DFT results

According to PBEsol on HSE06 geometries, a zinc substitutional (Zn(C)) in cubic diamond (C) (charge +1, spin 3/2, about Td symmetry, nucleus: C with 3 C at 1.50 Å and 1 Zn at 1.82 Å, with the most spin, mean of 4 alike) has an isotropic HFCC for ¹³C of 9.03 MHz, an axial component b of the carbon-13 hyperfine tensor (A∥ = a + 2b) of 12.7 MHz and a N↑ − N↓ in the atom's Voronoi cell of 0.320 electrons. At the DD-PBE0 on HSE06 geometries level, Rh on Si's site in 3C-SiC (F-43m) (3C polytype, charge -1, spin 1, about Cs symmetry, nucleus: C with 4 Si at 1.87 to 1.89 Å, 4.78 Å from the atom with the most spin, mean of 4 alike) (remark: the ground state is unsure) shows an isotropic HFCC for ¹³C of 13.4 MHz, an axial component b of the carbon-13 hyperfine tensor (A∥ = a + 2b) of 0.83 MHz and a N↑ − N↓ in the atom's Voronoi cell of 0.019 electrons.